Computed values

| Crystal | System | Functional | Remark | Electronic adsorption energy ΔE$_{ads}$, exothermic negative [eV] |
|---|---|---|---|---|
| XeF$_2$ adsorbed on silanol-terminated α-quartz SiO$_2$(0001), 9.7 geminal Si–OH nm⁻² | molecular adsorption, coverage 0.70 nm⁻² | rev-vdW-DF2//r2SCAN+rVV10 | the same calculation in r2SCAN+rVV10 missed its lab check | -0.27 |